GaN, magnesium–lithium complex (Mg_Ga–Li_Ga), charge -1, spin 1, about Cs symmetry, nucleus: Ga with 4 N at 1.95 Å, 5.99 Å from the atom with the most spin by r²SCAN on HSE06 geometries (remark: the isotropic part lacks core polarization; in a test radical the isotropic part was over 25% off the all-electron value) → isotropic ⁶⁹Ga hyperfine coupling a -7.82 MHz, axial ⁶⁹Ga hyperfine coupling b (A∥ = a + 2b) 0.29 MHz